Computed values

When an O atom (bonded to 2 In and 1 Ga; 2.87 Å from the defect) at an O vacancy holding one H (charge +1; as H on metal; the missing O was bonded to 1 In, 1 Ga and 1 Zn; nearest metals Ga at 2.0 Å, In at 2.1 Å, Zn at 2.7 Å, In at 3.1 Å and Ga at 3.4 Å) in amorphous InGaZnO4 (cooled at 270 K/ps) is calculated with r2SCAN (remark: not checked against measurements; a learned potential made the glass; without the cell's charged background, about 0.2 eV higher per unit of positive charge; with the core hole its sign may differ), the O 1s XPS binding energy shift (initial-state approximation) referenced to the mean of all O sites in the defect-free film is 0.10 eV and the change in the atom's initial-state O 1s binding energy on introducing the defect is 0.10 eV.
We ran r2SCAN on an O atom (neighbours Ga at 1.86 Å (which has 4 O), Zn at 1.93 Å (4 O), Zn at 1.98 Å (4 O), Zn at 2.27 Å (4 O); 2.73 Å from the defect) at an O vacancy (charge 0; the missing O was bonded to 1 Ga and 2 Zn; nearest metals Ga at 1.5 Å, Zn at 1.6 Å, Zn at 1.7 Å, Zn at 3.2 Å and Ga at 3.3 Å) in amorphous In-Ga-Zn oxide (In:Ga:Zn = 1:1:2) (remark: not checked against measurements; a learned potential made the glass; with the core hole its sign may differ) and found that its O 1s XPS binding energy shift (initial-state approximation) referenced to the mean of all O sites in the defect-free film is 0.21 eV and its change in the atom's initial-state O 1s binding energy on introducing the defect is 0.36 eV.
We ran r2SCAN on an O atom (bonded to 1 In and 2 Ga; to 2 In and 2 Ga without the defect; 3.48 Å from the defect) at an O vacancy holding two H (charge +2; as one H on metal and a hydroxyl; the missing O was bonded to 1 In and 3 Ga; nearest metals Ga at 1.9 Å, Ga at 2.2 Å, Ga at 2.3 Å, In at 2.5 Å and Ga at 3.6 Å) in amorphous indium-gallium oxide (1:5 In:Ga) (remark: not checked against measurements; a learned potential made the glass; without the cell's charged background, about 0.2 eV higher per unit of positive charge; with the core hole its sign may differ) and found that its O 1s XPS binding energy shift (initial-state approximation) referenced to the mean of all O sites in the defect-free film is 0.71 eV and its change in the atom's initial-state O 1s binding energy on introducing the defect is 0.53 eV.
When an O atom (bonded to 1 In, 1 Ga and 2 Zn; 3.44 Å from the defect) at an O vacancy holding two H (charge +2; as one H on metal and a hydroxyl; the missing O was bonded to 3 In; nearest metals In at 2.0 Å, In at 2.3 Å, In at 2.6 Å, In at 2.9 Å and In at 3.3 Å) in amorphous mixed oxide of indium, gallium and zinc in the atomic proportions 5:1:6 is calculated with r2SCAN (remark: not checked against measurements; a learned potential made the glass; without the cell's charged background, about 0.2 eV higher per unit of positive charge; with the core hole its sign may differ), the O 1s XPS binding energy shift (initial-state approximation) referenced to the mean of all O sites in the defect-free film is 0.65 eV and the change in the atom's initial-state O 1s binding energy on introducing the defect is 0.27 eV.
When an O atom (bonded to 3 In and 1 Zn; 3.02 Å from the defect) at an O vacancy holding one H (charge +1; as H on metal; the missing O was bonded to 3 In and 1 Zn; nearest metals Zn at 1.8 Å, In at 2.1 Å, In at 2.3 Å, In at 2.6 Å and In at 3.4 Å) in amorphous indium-zinc oxide (2:1 In:Zn) is calculated with r2SCAN (remark: not checked against measurements; a learned potential made the glass; without the cell's charged background, about 0.2 eV higher per unit of positive charge; with the core hole its sign may differ), the O 1s XPS binding energy shift (initial-state approximation) referenced to the mean of all O sites in the defect-free film is -0.12 eV and the change in the atom's initial-state O 1s binding energy on introducing the defect is -0.03 eV.
When an O atom (bonded to 3 Ga; 2.80 Å from the defect) at an O vacancy (charge 0; the missing O was bonded to 1 In and 3 Ga; nearest metals Ga at 1.4 Å, Ga at 1.5 Å, Ga at 2.4 Å, In at 2.4 Å and Ga at 3.2 Å) in amorphous mixed oxide of indium, gallium and zinc in the atomic proportions 1:3:2 is calculated with r2SCAN (remark: not checked against measurements; a learned potential made the glass; with the core hole its sign may differ), the O 1s XPS binding energy shift (initial-state approximation) referenced to the mean of all O sites in the defect-free film is 0.64 eV and the change in the atom's initial-state O 1s binding energy on introducing the defect is -0.15 eV.
We ran r2SCAN on an O atom (bonded to 2 In and 1 Zn; 3.76 Å from the defect) at interstitial H (charge -1; as a hydroxyl; nearest metals Ga at 2.3 Å, Zn at 2.5 Å, In at 2.7 Å, In at 2.8 Å and Zn at 2.8 Å) in amorphous mixed oxide of indium, gallium and zinc in the atomic proportions 2:1:1 (remark: not checked against measurements; a learned potential made the glass; it may ionize in a larger cell; metals trap two of the electrons, and in HSE06 such forms are almost never as stable as charge +1; includes a lasting rearrangement of the glass; without the cell's charged background, about 0.2 eV higher per unit of positive charge; with the core hole its sign may differ) and found that its O 1s XPS binding energy shift (initial-state approximation) referenced to the mean of all O sites in the defect-free film is -0.02 eV and its change in the atom's initial-state O 1s binding energy on introducing the defect is 0.23 eV.
When an O atom (bonded to 3 In and 1 Zn; 2.89 Å from the defect) at an O vacancy holding one H (charge -1; as H on metal; the missing O was bonded to 2 In and 2 Zn; nearest metals In at 2.2 Å, In at 2.2 Å, Zn at 2.5 Å, Zn at 2.9 Å and Zn at 3.0 Å) in amorphous mixed oxide of indium, gallium and zinc in the atomic proportions 2:1:2 is calculated with r2SCAN (remark: not checked against measurements; a learned potential made the glass; it may ionize in a larger cell; metals trap two of the electrons, and in HSE06 such forms are almost never as stable as charge +1; includes a lasting rearrangement of the glass; without the cell's charged background, about 0.2 eV higher per unit of positive charge; with the core hole its sign may differ), the O 1s XPS binding energy shift (initial-state approximation) referenced to the mean of all O sites in the defect-free film is -0.47 eV and the change in the atom's initial-state O 1s binding energy on introducing the defect is -0.06 eV.
We ran r2SCAN on an O atom (of a hydroxyl; neighbours Ga at 2.01 Å (which has 5 O), Ga at 2.10 Å (5 O), Ga at 2.17 Å (5 O); H at 0.969 Å; 0.97 Å from the defect) at an O vacancy holding two H (charge +2; as one H on metal and a hydroxyl; the missing O was bonded to 1 In and 2 Ga; nearest metals Ga at 2.0 Å, In at 2.0 Å, Ga at 2.5 Å, Zn at 3.5 Å and Ga at 3.5 Å) in amorphous mixed oxide of indium, gallium and zinc in the atomic proportions 2:3:1 (remark: not checked against measurements; a learned potential made the glass; without the cell's charged background, about 0.2 eV higher per unit of positive charge; with the core hole its sign may differ) and found that its O 1s XPS binding energy shift (initial-state approximation) referenced to the mean of all O sites in the defect-free film is 0.57 eV and its change in the atom's initial-state O 1s binding energy on introducing the defect is 1.41 eV.
When an O atom (bonded to 4 In; 2.69 Å from the defect) at an O vacancy (charge 0; the missing O was bonded to 2 In and 1 Zn; nearest metals In at 1.7 Å, Zn at 1.8 Å, In at 1.9 Å, In at 3.3 Å and Zn at 3.3 Å) in amorphous In-Ga-Zn oxide (In:Ga:Zn = 3:1:1) is calculated with r2SCAN (remark: not checked against measurements; a learned potential made the glass; it may ionize in a larger cell; includes a lasting rearrangement of the glass; with the core hole its sign may differ), the O 1s XPS binding energy shift (initial-state approximation) referenced to the mean of all O sites in the defect-free film is 0.34 eV and the change in the atom's initial-state O 1s binding energy on introducing the defect is 0.14 eV.